Computed values

We ran r2SCAN meta-GGA on Be diffusion by exchange with a vacancy in tantalum monocarbide (space group Fm3̄m, No. 225) (replacing carbon, with a carbon-site vacancy as its partner) and found that its Bader charge of Be (at the transition state) is 0.97 e, its magnetic moment of Be (at the transition state) is 0 μB, its relaxation volume (at the transition state) is 5.2 Å³, its shortest Be-C distance (at the transition state) is 2.06 Å and its shortest Be-Ta distance (at the transition state) is 2.13 Å.

We ran r2SCAN meta-GGA on Be on In's site next to Mg on In's site in zinc-blende InP (space group F-43m) (charge 0, atom: Be with 4 P at 2.16 to 2.21 Å, part of the defect) and found that its Bader charge of Be (ground state) is 1.56 e.